DFT results

Formula & Space group & Theory & Density of states within about 0.4 eV of the Fermi level [states/eV per atom] & Largest spin moment on one atom [μB] \\
\hline
Pt₅NiAs & Pmmm, orthorhombic & DFT (PBEsol) & 1.096 & 0.754 \\